Within DD-PBE0 on HSE06 geometries, N_Ga in wurtzite GaN (P6₃mc) (charge +3, spin 1/2, about Cs symmetry, nucleus: Ga with 4 N at 1.93 to 1.95 Å, 1.95 Å from the atom with the most spin) (remark: the isotropic part lacks core polarization) is found to have an isotropic ⁶⁹Ga hyperfine coupling a of -92.3 MHz and an axial ⁶⁹Ga hyperfine coupling b (A∥ = a + 2b) of 3.51 MHz.